With DFT-r2SCAN, we obtain for PtCo₃Sc₄ (R-3m) a net magnetic moment of 0.2 μB/atom.